Computed values

r²SCAN shifted to the HSE06 gap run on ScNbRh2Bi2 (Pmn21) finished: refractive index n (λ → ∞) = 4.26, high-frequency dielectric constant = 18.2, refractive index at 589 nm = 5.97, double refraction at long wavelengths = 0.009, Δn(589 nm) = 0.113, photon energy hν at the 1 per micron onset of direct absorption = 1.52 eV